Computed values

| crystal | case | theory | remark | shift in adsorption energy vs. the clean surface (positive if weaker) [eV] |
|---|---|---|---|---|
| SiH3 on the Si-terminated tetragonal WSi2(112) surface at an initial O coverage of 12.9 atoms/nm² | slab cell with a surface area of 1.24 nm² | RPBE//rev-vdW-DF2 | the same calculation in rev-vdW-DF2 missed its lab check on clean surfaces; the surface itself rearranges; an adsorbed state may be short-lived; may include a further rebuilding of the surface | 0.96 |
| Ru(PhEt)(chd) adsorbed on Ru(10-15) precovered with 5.9 O per nm² | 1.69 nm² cell, PhEt: ethylbenzene, chd: 1,3-cyclohexadiene | RPBE//rev-vdW-DF2 | the same calculation in rev-vdW-DF2 missed its lab check on clean surfaces; a bond is so stretched that an adsorbate may be little more than its pieces; the layer rearranges into a higher form than its reference, and a lower one may exist; an adsorbate's ring lies on the surface, and has nearly left its metal; an adsorbed state may be short-lived; the search may have missed a lower arrangement of the layer | 2.66 |
| CH3CHOH adsorbed on Rh(111) precovered with 2.5 Me-amd per nm² | 1.57 nm² cell, Me-amd: N,N'-dimethylacetamidinate | optB88-vdW//rev-vdW-DF2 | the same calculation in rev-vdW-DF2 missed its lab check on clean surfaces; the clean surface's cell may differ in width | -0.03 |
| SiH3 on Co/Si-terminated CoSi(100) with preadsorbed Cp (1.9 nm⁻²) | slab cell with a surface area of 1.56 nm² | optB88-vdW//rev-vdW-DF2 | the same calculation in rev-vdW-DF2 missed its lab check on clean surfaces; the clean surface's cell may differ in width | -0.10 |